Computed values

Formula  Symmetry  Case  Method  Result  observed
AlNaO8W2  P-3m1  -  MACE-MPA-0 (machine-learned potential)  polycrystalline shear modulus in the Voigt-Reuss-Hill approximation 19.68 GPa; E_VRH 51.95 GPa; elastic tensor component C11 147.0 GPa; elastic tensor component C12 66.17 GPa; elastic tensor component C13 21.61 GPa; elastic tensor component C33 37.66 GPa  -
COScY  R-3m  -  PBEsol  polycrystalline shear modulus in the Voigt-Reuss-Hill approximation 71.59 GPa; E_VRH 183.8 GPa; elastic tensor component C11 243.9 GPa; elastic tensor component C12 77.14 GPa; elastic tensor component C13 96.50 GPa  -
CsRbAgBi  Ama2  -  PET-MAD-S 1.6 (machine-learned potential)  polycrystalline shear modulus in the Voigt-Reuss-Hill approximation 6.05 GPa; E_VRH 16.01 GPa; energy relative to the P21/m phase 5.88 meV per atom; ν (Hill average) 0.323; longitudinal sound velocity vl (polycrystalline) 2.087 km/s; isotropic aggregate VS 1.068 km/s  -
Cs4K2PSb  P-6m2  -  r2SCAN  polycrystalline shear modulus in the Voigt-Reuss-Hill approximation 5.75 GPa; E_VRH 14.88 GPa; elastic tensor component C11 20.92 GPa; elastic tensor component C12 9.98 GPa; elastic tensor component C13 6.23 GPa  -
Br2HK  I4/mcm  -  MACE-MPA-0 (machine-learned potential)  polycrystalline shear modulus in the Voigt-Reuss-Hill approximation 6.94 GPa; E_VRH 17.51 GPa; elastic tensor component C11 23.54 GPa; elastic tensor component C12 14.95 GPa; elastic tensor component C13 5.20 GPa; elastic tensor component C33 17.00 GPa  -
Al5NbTi2  I4/mmm  -  PET-OMAD-S (machine-learned potential)  polycrystalline shear modulus in the Voigt-Reuss-Hill approximation 74.73 GPa; E_VRH 183.7 GPa; elastic tensor component C11 183.2 GPa; elastic tensor component C12 74.31 GPa; elastic tensor component C13 78.53 GPa; elastic tensor component C33 188.5 GPa  -
Cd4SSe3  P3m1  -  Stillinger-Weber (force field)  polycrystalline shear modulus in the Voigt-Reuss-Hill approximation 33.50 GPa; E_VRH 83.62 GPa; elastic tensor component C11 102.0 GPa; elastic tensor component C12 34.20 GPa; elastic tensor component C13 29.92 GPa; elastic tensor component C33 106.3 GPa  -
La3Cu2Ga4  C2/m  -  PET-MAD-S 1.6 (machine-learned potential)  polycrystalline shear modulus in the Voigt-Reuss-Hill approximation 27.80 GPa; E_VRH 71.93 GPa; ν (Hill average) 0.293; longitudinal sound velocity vl (polycrystalline) 3.769 km/s; isotropic aggregate VS 2.038 km/s; Debye temperature (elastic) 239.2 K  -
AgPd2Zn  Fm-3m  started as I4/mmm  PET-MAD-S 1.6 (machine-learned potential)  polycrystalline shear modulus in the Voigt-Reuss-Hill approximation 25.14 GPa; E_VRH 70.84 GPa; elastic tensor component C11 138.1 GPa; elastic tensor component C12 125.2 GPa; elastic tensor component C44 56.59 GPa; energy relative to the Fm-3m phase -0.31 meV per atom  -
Ba2O4V  I4/mmm  -  HSE06  polycrystalline shear modulus in the Voigt-Reuss-Hill approximation 53.08 GPa; E_VRH 135.1 GPa; elastic tensor component C11 193.3 GPa; elastic tensor component C12 60.19 GPa; elastic tensor component C13 58.89 GPa; elastic tensor component C33 152.6 GPa  -
NbPt5Pd2  I4/mmm  -  PET-OMAD-S (machine-learned potential)  polycrystalline shear modulus in the Voigt-Reuss-Hill approximation 81.26 GPa; E_VRH 218.7 GPa; elastic tensor component C11 316.3 GPa; elastic tensor component C12 195.5 GPa; elastic tensor component C13 197.0 GPa; elastic tensor component C33 309.5 GPa  -
AgIn2LiSe8Sn2  Imm2  -  PET-OMAD-S (machine-learned potential)  polycrystalline shear modulus in the Voigt-Reuss-Hill approximation 16.43 GPa; E_VRH 44.48 GPa; ν (Hill average) 0.353; longitudinal sound velocity vl (polycrystalline) 3.564 km/s; isotropic aggregate VS 1.697 km/s; Debye temperature (elastic) 193.8 K  -
B7P4Sb3  R3m  -  MACE-MPA-0 (machine-learned potential)  polycrystalline shear modulus in the Voigt-Reuss-Hill approximation 58.96 GPa; E_VRH 154.6 GPa; elastic tensor component C11 200.6 GPa; elastic tensor component C12 87.18 GPa; elastic tensor component C13 94.62 GPa; elastic tensor component C33 291.4 GPa  -
CrHfMnO6  P312  -  MACE-MPA-0 (machine-learned potential)  polycrystalline shear modulus in the Voigt-Reuss-Hill approximation 95.01 GPa; E_VRH 245.2 GPa; elastic tensor component C11 322.4 GPa; elastic tensor component C12 137.2 GPa; elastic tensor component C13 139.3 GPa; elastic tensor component C33 281.2 GPa  -
rock-salt AgCl  Fm-3m  -  vdW-DF2  polycrystalline shear modulus in the Voigt-Reuss-Hill approximation 9.54 GPa; E_VRH 26.88 GPa; elastic tensor component C11 71.36 GPa; elastic tensor component C12 37.40 GPa; elastic tensor component C44 6.36 GPa  shear modulus 7.1 GPa, Young's modulus 19.99 GPa (single crystal), C11 60.1 GPa (single crystal, 293 K, ultrasonic), C12 36.2 GPa (single crystal, 293 K, ultrasonic), C44 6.25 GPa (NaCl structure, single crystal, 298 K)
Ge4H6Cl10Si4  P-1  -  rVV10  polycrystalline shear modulus in the Voigt-Reuss-Hill approximation 5.06 GPa; E_VRH 12.98 GPa; ν (Hill average) 0.281  -